Computed values

ωB97M-V//r2SCAN+rVV10 run on H-passivated AlN(000-1), reaction Al(CH3)3(g) + H* → Al(CH3)2* + CH4(g) (exchange with a surface group; the molecule's C atom bonds to the surface group's H atom, and the rest of the molecule stays on the surface) at a surface N atom, θ_H = 0.75 ML, cell area 1.00 nm² (remark: not checked against measurements) finished: activation barrier (from the adsorbed state) = 1.52 eV, transition-state energy (relative to the separated reactants) = -0.79 eV, reverse barrier (from the adsorbed products) = 1.12 eV
r2SCAN+rVV10 run on hydroxylated anatase TiO₂(001) with 4.7 terminal OH/nm², etch step *Ti + *OH + HF(g) + HF(g) → *Ti-F + HF(g) + H2O(g) (HF turning OH into H2O, with a second HF as the proton's relay), cell area 1.28 nm² (remark: not checked against measurements) finished: activation barrier (from the adsorbed state) = 0.31 eV, transition-state energy (relative to the separated reactants) = -0.99 eV
r2SCAN+rVV10 run on α-cristobalite SiO₂(101) surface with 4.9 single silanols/nm², etch step (*O)3SiCl + Cl2(g) → (*O)2SiCl2 + *OCl (Cl2 breaking the Si-O back bond), in-plane cell area of 1.63 nm² (remark: this method missed its lab check on barriers; a lower path may exist) finished: activation barrier (from the adsorbed state) = 2.93 eV, transition-state energy (relative to the separated reactants) = 2.54 eV, reverse barrier = 0.56 eV, overall barrier (largest rise from any state to a later one) = 2.93 eV
rev-vdW-DF2//r2SCAN+rVV10 run on Si(001)-2x1:H containing one Ge atom in the subsurface position right below the reaction site, reaction Ge2H6(g) + H* → GeH3* + GeH4(g) (exchange with a surface group; the molecule's Ge atom gives one of its own H atoms to the leaving group, and takes the surface's) at a surface Si atom, surface supercell of 2.36 nm² (remark: not checked against measurements; the saddle covers only part of the step) finished: activation barrier (from the adsorbed state) = 1.44 eV, transition-state energy (relative to the separated reactants) = 1.10 eV, reverse barrier (from the adsorbed products) = 1.40 eV, overall barrier (largest rise from any state to a later one, desorption included) = 1.44 eV